Computed values

Co58Zr8Si18B16 metallic glass | r2SCAN (remark: a learned potential made the glass) | phonon heat capacity Cv(500 K) in the harmonic approximation: 0.486 J g⁻¹ K⁻¹ | phonon heat capacity Cv(600 K) in the harmonic approximation: 0.495 J g⁻¹ K⁻¹
amorphous In65Ge22Hf13 oxide | r2SCAN+rVV10 (remark: a learned potential made the glass) | phonon heat capacity Cv(500 K) in the harmonic approximation: 0.426 J g⁻¹ K⁻¹ | phonon heat capacity Cv(600 K) in the harmonic approximation: 0.439 J g⁻¹ K⁻¹
amorphous 60Al2O3·32GeO2·8ZrO2 | r2SCAN+rVV10 (remark: a learned potential made the glass) | phonon heat capacity Cv(500 K) in the harmonic approximation: 0.842 J g⁻¹ K⁻¹ | phonon heat capacity Cv(600 K) in the harmonic approximation: 0.885 J g⁻¹ K⁻¹
amorphous 77ZnO·13GeO2·10WO3 | r2SCAN+rVV10 (remark: a learned potential made the glass) | phonon heat capacity Cv(500 K) in the harmonic approximation: 0.525 J g⁻¹ K⁻¹ | phonon heat capacity Cv(600 K) in the harmonic approximation: 0.541 J g⁻¹ K⁻¹
amorphous 63SnO2·27GeO2·10ZnO | r2SCAN+rVV10 (remark: a learned potential made the glass) | phonon heat capacity Cv(100 K) in the harmonic approximation: 0.173 J g⁻¹ K⁻¹ | phonon heat capacity Cv(150 K) in the harmonic approximation: 0.256 J g⁻¹ K⁻¹ | phonon heat capacity Cv(200 K) in the harmonic approximation: 0.321 J g⁻¹ K⁻¹ | phonon heat capacity Cv(250 K) in the harmonic approximation: 0.371 J g⁻¹ K⁻¹ | phonon heat capacity Cv(300 K) in the harmonic approximation: 0.409 J g⁻¹ K⁻¹ | phonon heat capacity Cv(400 K) in the harmonic approximation: 0.458 J g⁻¹ K⁻¹
Co84Ta10W6 metallic glass | r2SCAN (remark: a learned potential made the glass; some cells are partly ordered) | phonon heat capacity Cv(100 K) in the harmonic approximation: 0.185 J g⁻¹ K⁻¹ | phonon heat capacity Cv(150 K) in the harmonic approximation: 0.242 J g⁻¹ K⁻¹ | phonon heat capacity Cv(200 K) in the harmonic approximation: 0.271 J g⁻¹ K⁻¹ | phonon heat capacity Cv(250 K) in the harmonic approximation: 0.286 J g⁻¹ K⁻¹ | phonon heat capacity Cv(300 K) in the harmonic approximation: 0.295 J g⁻¹ K⁻¹ | phonon heat capacity Cv(400 K) in the harmonic approximation: 0.304 J g⁻¹ K⁻¹
a-As29Te71 | r2SCAN+rVV10 (remark: a learned potential made the glass) | phonon heat capacity Cv(100 K) in the harmonic approximation: 0.179 J g⁻¹ K⁻¹ | phonon heat capacity Cv(150 K) in the harmonic approximation: 0.200 J g⁻¹ K⁻¹ | phonon heat capacity Cv(200 K) in the harmonic approximation: 0.209 J g⁻¹ K⁻¹ | phonon heat capacity Cv(250 K) in the harmonic approximation: 0.213 J g⁻¹ K⁻¹ | phonon heat capacity Cv(300 K) in the harmonic approximation: 0.216 J g⁻¹ K⁻¹ | phonon heat capacity Cv(400 K) in the harmonic approximation: 0.218 J g⁻¹ K⁻¹
amorphous 58.8SiO2·17.6K2O·23.5GeO2 | r2SCAN+rVV10 (remark: a learned potential made the glass; the cells have voids) | phonon heat capacity Cv(500 K) in the harmonic approximation: 0.812 J g⁻¹ K⁻¹ | phonon heat capacity Cv(600 K) in the harmonic approximation: 0.853 J g⁻¹ K⁻¹
a-Ge17As8Se75 | r2SCAN+rVV10 (remark: a learned potential made the glass) | phonon heat capacity Cv(100 K) in the harmonic approximation: 0.220 J g⁻¹ K⁻¹ | phonon heat capacity Cv(150 K) in the harmonic approximation: 0.263 J g⁻¹ K⁻¹ | phonon heat capacity Cv(200 K) in the harmonic approximation: 0.285 J g⁻¹ K⁻¹ | phonon heat capacity Cv(250 K) in the harmonic approximation: 0.297 J g⁻¹ K⁻¹ | phonon heat capacity Cv(300 K) in the harmonic approximation: 0.304 J g⁻¹ K⁻¹ | phonon heat capacity Cv(400 K) in the harmonic approximation: 0.311 J g⁻¹ K⁻¹
Zr61W39 metallic glass | r2SCAN (remark: a learned potential made the glass; some cells are partly ordered) | phonon heat capacity Cv(500 K) in the harmonic approximation: 0.193 J g⁻¹ K⁻¹ | phonon heat capacity Cv(600 K) in the harmonic approximation: 0.194 J g⁻¹ K⁻¹
amorphous 70HfO2·30TeO2 | r2SCAN+rVV10 (remark: a learned potential made the glass) | phonon heat capacity Cv(100 K) in the harmonic approximation: 0.131 J g⁻¹ K⁻¹ | phonon heat capacity Cv(150 K) in the harmonic approximation: 0.190 J g⁻¹ K⁻¹ | phonon heat capacity Cv(200 K) in the harmonic approximation: 0.235 J g⁻¹ K⁻¹ | phonon heat capacity Cv(250 K) in the harmonic approximation: 0.269 J g⁻¹ K⁻¹ | phonon heat capacity Cv(300 K) in the harmonic approximation: 0.294 J g⁻¹ K⁻¹ | phonon heat capacity Cv(400 K) in the harmonic approximation: 0.325 J g⁻¹ K⁻¹
a-Al0.95Si0.05O1.053N0.315 | r2SCAN+rVV10 (remark: a learned potential made the glass) | phonon heat capacity Cv(100 K) in the harmonic approximation: 0.212 J g⁻¹ K⁻¹ | phonon heat capacity Cv(150 K) in the harmonic approximation: 0.384 J g⁻¹ K⁻¹ | phonon heat capacity Cv(200 K) in the harmonic approximation: 0.540 J g⁻¹ K⁻¹ | phonon heat capacity Cv(250 K) in the harmonic approximation: 0.670 J g⁻¹ K⁻¹ | phonon heat capacity Cv(300 K) in the harmonic approximation: 0.774 J g⁻¹ K⁻¹ | phonon heat capacity Cv(400 K) in the harmonic approximation: 0.920 J g⁻¹ K⁻¹
a-Si0.61Al0.15Mg0.13Ca0.11OxNy (N/(N+O) = 0.45) | r2SCAN+rVV10 (remark: a learned potential made the glass) | phonon heat capacity Cv(100 K) in the harmonic approximation: 0.234 J g⁻¹ K⁻¹ | phonon heat capacity Cv(150 K) in the harmonic approximation: 0.393 J g⁻¹ K⁻¹ | phonon heat capacity Cv(200 K) in the harmonic approximation: 0.530 J g⁻¹ K⁻¹ | phonon heat capacity Cv(250 K) in the harmonic approximation: 0.644 J g⁻¹ K⁻¹ | phonon heat capacity Cv(300 K) in the harmonic approximation: 0.738 J g⁻¹ K⁻¹ | phonon heat capacity Cv(400 K) in the harmonic approximation: 0.875 J g⁻¹ K⁻¹
amorphous 76.5ZnO·14.8In2O3·8.6Ga2O3 | r2SCAN+rVV10 (remark: a learned potential made the glass) | phonon heat capacity Cv(100 K) in the harmonic approximation: 0.211 J g⁻¹ K⁻¹ | phonon heat capacity Cv(150 K) in the harmonic approximation: 0.300 J g⁻¹ K⁻¹ | phonon heat capacity Cv(200 K) in the harmonic approximation: 0.367 J g⁻¹ K⁻¹ | phonon heat capacity Cv(250 K) in the harmonic approximation: 0.415 J g⁻¹ K⁻¹ | phonon heat capacity Cv(300 K) in the harmonic approximation: 0.449 J g⁻¹ K⁻¹ | phonon heat capacity Cv(400 K) in the harmonic approximation: 0.491 J g⁻¹ K⁻¹
Fe55Co18B8P19 metallic glass | r2SCAN (remark: a learned potential made the glass) | phonon heat capacity Cv(100 K) in the harmonic approximation: 0.241 J g⁻¹ K⁻¹ | phonon heat capacity Cv(150 K) in the harmonic approximation: 0.339 J g⁻¹ K⁻¹ | phonon heat capacity Cv(200 K) in the harmonic approximation: 0.397 J g⁻¹ K⁻¹ | phonon heat capacity Cv(250 K) in the harmonic approximation: 0.432 J g⁻¹ K⁻¹ | phonon heat capacity Cv(300 K) in the harmonic approximation: 0.454 J g⁻¹ K⁻¹ | phonon heat capacity Cv(400 K) in the harmonic approximation: 0.479 J g⁻¹ K⁻¹
W48Zr38Al14 metallic glass | r2SCAN (remark: a learned potential made the glass) | phonon heat capacity Cv(500 K) in the harmonic approximation: 0.193 J g⁻¹ K⁻¹ | phonon heat capacity Cv(600 K) in the harmonic approximation: 0.194 J g⁻¹ K⁻¹
a-Si0.67B0.19Al0.14O0.565N0.847 | r2SCAN+rVV10 (remark: a learned potential made the glass) | phonon heat capacity Cv(500 K) in the harmonic approximation: 1.01 J g⁻¹ K⁻¹ | phonon heat capacity Cv(600 K) in the harmonic approximation: 1.08 J g⁻¹ K⁻¹
a-C81H19 (2.298 g/cc) | r2SCAN+rVV10 (remark: a learned potential made the glass) | phonon heat capacity Cv(100 K) in the harmonic approximation: 0.124 J g⁻¹ K⁻¹ | phonon heat capacity Cv(150 K) in the harmonic approximation: 0.270 J g⁻¹ K⁻¹ | phonon heat capacity Cv(200 K) in the harmonic approximation: 0.442 J g⁻¹ K⁻¹ | phonon heat capacity Cv(250 K) in the harmonic approximation: 0.624 J g⁻¹ K⁻¹ | phonon heat capacity Cv(300 K) in the harmonic approximation: 0.804 J g⁻¹ K⁻¹ | phonon heat capacity Cv(400 K) in the harmonic approximation: 1.13 J g⁻¹ K⁻¹
amorphous Al37Ta35Hf28 oxide | r2SCAN+rVV10 (remark: a learned potential made the glass) | phonon heat capacity Cv(100 K) in the harmonic approximation: 0.134 J g⁻¹ K⁻¹ | phonon heat capacity Cv(150 K) in the harmonic approximation: 0.204 J g⁻¹ K⁻¹ | phonon heat capacity Cv(200 K) in the harmonic approximation: 0.262 J g⁻¹ K⁻¹ | phonon heat capacity Cv(250 K) in the harmonic approximation: 0.307 J g⁻¹ K⁻¹ | phonon heat capacity Cv(300 K) in the harmonic approximation: 0.342 J g⁻¹ K⁻¹ | phonon heat capacity Cv(400 K) in the harmonic approximation: 0.389 J g⁻¹ K⁻¹
amorphous Ta56Ti44 oxide | r2SCAN+rVV10 (remark: a learned potential made the glass) | phonon heat capacity Cv(100 K) in the harmonic approximation: 0.152 J g⁻¹ K⁻¹ | phonon heat capacity Cv(150 K) in the harmonic approximation: 0.231 J g⁻¹ K⁻¹ | phonon heat capacity Cv(200 K) in the harmonic approximation: 0.294 J g⁻¹ K⁻¹ | phonon heat capacity Cv(250 K) in the harmonic approximation: 0.342 J g⁻¹ K⁻¹ | phonon heat capacity Cv(300 K) in the harmonic approximation: 0.378 J g⁻¹ K⁻¹ | phonon heat capacity Cv(400 K) in the harmonic approximation: 0.425 J g⁻¹ K⁻¹
amorphous 58.5ZrO2·15.2Ta2O5·19.5SiO2·6.7Y2O3 | r2SCAN+rVV10 (remark: a learned potential made the glass) | phonon heat capacity Cv(500 K) in the harmonic approximation: 0.489 J g⁻¹ K⁻¹ | phonon heat capacity Cv(600 K) in the harmonic approximation: 0.508 J g⁻¹ K⁻¹
amorphous Nb35Ta7Te58 oxide | r2SCAN+rVV10 (remark: a learned potential made the glass) | phonon heat capacity Cv(100 K) in the harmonic approximation: 0.180 J g⁻¹ K⁻¹ | phonon heat capacity Cv(150 K) in the harmonic approximation: 0.259 J g⁻¹ K⁻¹ | phonon heat capacity Cv(200 K) in the harmonic approximation: 0.318 J g⁻¹ K⁻¹ | phonon heat capacity Cv(250 K) in the harmonic approximation: 0.363 J g⁻¹ K⁻¹ | phonon heat capacity Cv(300 K) in the harmonic approximation: 0.395 J g⁻¹ K⁻¹ | phonon heat capacity Cv(400 K) in the harmonic approximation: 0.438 J g⁻¹ K⁻¹
a-Si35Te65 | r2SCAN+rVV10 (remark: a learned potential made the glass) | phonon heat capacity Cv(100 K) in the harmonic approximation: 0.174 J g⁻¹ K⁻¹ | phonon heat capacity Cv(150 K) in the harmonic approximation: 0.207 J g⁻¹ K⁻¹ | phonon heat capacity Cv(200 K) in the harmonic approximation: 0.227 J g⁻¹ K⁻¹ | phonon heat capacity Cv(250 K) in the harmonic approximation: 0.240 J g⁻¹ K⁻¹ | phonon heat capacity Cv(300 K) in the harmonic approximation: 0.247 J g⁻¹ K⁻¹ | phonon heat capacity Cv(400 K) in the harmonic approximation: 0.256 J g⁻¹ K⁻¹
a-Si0.9B0.1O0.134N1.21 | r2SCAN+rVV10 (remark: a learned potential made the glass) | phonon heat capacity Cv(100 K) in the harmonic approximation: 0.160 J g⁻¹ K⁻¹ | phonon heat capacity Cv(150 K) in the harmonic approximation: 0.311 J g⁻¹ K⁻¹ | phonon heat capacity Cv(200 K) in the harmonic approximation: 0.456 J g⁻¹ K⁻¹ | phonon heat capacity Cv(250 K) in the harmonic approximation: 0.585 J g⁻¹ K⁻¹ | phonon heat capacity Cv(300 K) in the harmonic approximation: 0.695 J g⁻¹ K⁻¹ | phonon heat capacity Cv(400 K) in the harmonic approximation: 0.863 J g⁻¹ K⁻¹
a-Hf0.59La0.32Sr0.09O1.065N0.457 | r2SCAN+rVV10 (remark: a learned potential made the glass) | phonon heat capacity Cv(500 K) in the harmonic approximation: 0.317 J g⁻¹ K⁻¹ | phonon heat capacity Cv(600 K) in the harmonic approximation: 0.325 J g⁻¹ K⁻¹
amorphous 41.2Nb2O5·21.1Bi2O3·13.2La2O3·24.6ZnO | r2SCAN+rVV10 (remark: a learned potential made the glass) | phonon heat capacity Cv(100 K) in the harmonic approximation: 0.175 J g⁻¹ K⁻¹ | phonon heat capacity Cv(150 K) in the harmonic approximation: 0.247 J g⁻¹ K⁻¹ | phonon heat capacity Cv(200 K) in the harmonic approximation: 0.300 J g⁻¹ K⁻¹ | phonon heat capacity Cv(250 K) in the harmonic approximation: 0.339 J g⁻¹ K⁻¹ | phonon heat capacity Cv(300 K) in the harmonic approximation: 0.367 J g⁻¹ K⁻¹ | phonon heat capacity Cv(400 K) in the harmonic approximation: 0.403 J g⁻¹ K⁻¹
a-SiO1.687N0.209 | r2SCAN+rVV10 (remark: a learned potential made the glass; the cells have voids) | phonon heat capacity Cv(500 K) in the harmonic approximation: 0.968 J g⁻¹ K⁻¹ | phonon heat capacity Cv(600 K) in the harmonic approximation: 1.04 J g⁻¹ K⁻¹
amorphous Si38Ge31Se31 | r2SCAN+rVV10 (remark: a learned potential made the glass) | phonon heat capacity Cv(500 K) in the harmonic approximation: 0.414 J g⁻¹ K⁻¹ | phonon heat capacity Cv(600 K) in the harmonic approximation: 0.419 J g⁻¹ K⁻¹
a-In10Ge38Se52 | r2SCAN+rVV10 (remark: a learned potential made the glass) | phonon heat capacity Cv(500 K) in the harmonic approximation: 0.306 J g⁻¹ K⁻¹ | phonon heat capacity Cv(600 K) in the harmonic approximation: 0.308 J g⁻¹ K⁻¹
a-Al0.4Si0.4Ca0.2O1.011N0.393 | r2SCAN+rVV10 (remark: a learned potential made the glass) | phonon heat capacity Cv(500 K) in the harmonic approximation: 0.950 J g⁻¹ K⁻¹ | phonon heat capacity Cv(600 K) in the harmonic approximation: 1.00 J g⁻¹ K⁻¹
Fe65Zr20Co9Si6 metallic glass | r2SCAN (remark: a learned potential made the glass) | phonon heat capacity Cv(500 K) in the harmonic approximation: 0.394 J g⁻¹ K⁻¹ | phonon heat capacity Cv(600 K) in the harmonic approximation: 0.397 J g⁻¹ K⁻¹
amorphous 56.2Al2O3·28.1SiO2·15.6CaO | r2SCAN+rVV10 (remark: a learned potential made the glass) | phonon heat capacity Cv(500 K) in the harmonic approximation: 0.985 J g⁻¹ K⁻¹ | phonon heat capacity Cv(600 K) in the harmonic approximation: 1.04 J g⁻¹ K⁻¹